Calculated properties

Hf2ZrSnSe8 (space group P2/m), S_Se defect (site 2 of 4), substitution level 1/16
functional: r2SCAN+D3(BJ)
DOS within ~0.4 eV of E_F: 0.146 states/eV per atom

Ca3Cu8Ga3 (space group P-1), Cu_Ca⁰ defect (15-fold site), 28-site supercell
functional: MS-PBEl
DOS within ~0.4 eV of E_F: 0.374 states/eV per atom

Ru7Ir3 (space group P-6m2)
functional: rVV10
DOS within ~0.4 eV of E_F: 0.894 states/eV per atom

Sc3Cu4Si2 (space group P-62m), v_Si⁰ defect, 27-site supercell
functional: r²SCAN
DOS within ~0.4 eV of E_F: 0.513 states/eV per atom